Computed values

CaFe5As3 (P21/m) was studied in r2SCAN, where its formation energy equals -0.32 eV/atom. Ba3Y4O9 (R32) was studied in r2SCAN+rVV10, where its formation energy equals -3.52 eV/atom. Within r2SCAN+rVV10, SiI2Br (Pnma) is found to have a density of 3.85 g/cm³, an energy above competing phases of 7 meV/atom and a cohesive energy of 2.82 eV/atom. Within r2SCAN, the TiTaSi (011) surface (Fmmm) is found to have a surface energy of 2.60 J/m2. Within r2SCAN, CaZnSi (P63/mmc) is found to have a density of 3.51 g/cm³, a cohesive energy of 3.27 eV/atom and a states at Fermi level of 0.136 per eV per atom. ordered Mg0.8Hg0.2S (I4/m) was studied in r2SCAN, where its shear modulus equals 46 GPa and its Young's modulus equals 115 GPa. double perovskite Ca2FeWO6 was studied in r2SCAN+U, where its density equals 5.85 g/cm³ and its energy above competing phases equals -13 meV/atom. In5As3S3 (Pmm2) was studied in r2SCAN+rVV10, where its theoretical band gap equals 0.64 eV.